First-principles data

Cu2CoFe3(PO4)6 (P1)
functional: r²SCAN+U
mean Bader charge on copper atoms: 1.38 e
mean Bader charge on cobalt atoms: 1.89 e
mean Bader charge on iron atoms: 2.07 e
mean Bader charge on phosphorus atoms: 3.90 e
mean Bader charge on oxygen atoms: -1.43 e

Sr6N3ClF2 (P-3m1)
functional: r²SCAN
mean Bader charge on strontium atoms: 1.45 e
mean Bader charge on nitrogen atoms: -2.00 e
mean Bader charge on chlorine atoms: -0.86 e
mean Bader charge on fluorine atoms: -0.91 e

CaLa2ZnN (P4/mmm)
functional: r²SCAN+rVV10
mean Bader charge on calcium atoms: 1.27 e
mean Bader charge on lanthanum atoms: 1.23 e
mean Bader charge on zinc atoms: -1.85 e
mean Bader charge on nitrogen atoms: -1.89 e

MgLa3N (Pmmm)
functional: r²SCAN+rVV10
mean Bader charge on lanthanum atoms: 0.88 e
mean Bader charge on magnesium atoms: -0.83 e
mean Bader charge on nitrogen atoms: -1.82 e

AmGdBa2O6 (Fm-3m)
functional: r²SCAN
mean Bader charge on barium atoms: 1.60 e
mean Bader charge on gadolinium atoms: 2.11 e
mean Bader charge on americium atoms: 2.40 e
mean Bader charge on oxygen atoms: -1.28 e

RhTaB3 (Cmcm)
functional: r²SCAN
mean Bader charge on tantalum atoms: 1.61 e
mean Bader charge on rhodium atoms: -0.09 e
mean Bader charge on boron atoms: -0.51 e

AlZnNiCo (F-43m)
functional: r²SCAN
mean Bader charge on cobalt atoms: -0.89 e
mean Bader charge on nickel atoms: -1.06 e
mean Bader charge on zinc atoms: 0.12 e
mean Bader charge on aluminum atoms: 1.82 e

Au4Rb10Se (R-3m)
functional: r²SCAN
mean Bader charge on rubidium atoms: 0.68 e
mean Bader charge on gold atoms: -1.28 e
mean Bader charge on selenium atoms: -1.56 e